DFT results

compound & space group & system & theory & formation energy [eV] \\
\hline
Fe3Ni3Pt2 & No. 47 & neutral Fe vacancy (V_Fe), Fe-rich conditions & r2SCAN meta-GGA & 1.70 \\
NiTaO4 & No. 109 & neutral O vacancy (V_O), O-rich conditions & r2SCAN meta-GGA & 1.82 \\
Mg2HgF6 & No. 136 & neutral F vacancy (V_F), F-rich conditions & r2SCAN+rVV10 & 4.40 \\
bixbyite In2O3 & No. 206 & neutral O vacancy (V_O), O-rich conditions & r2SCAN meta-GGA & 4.04 \\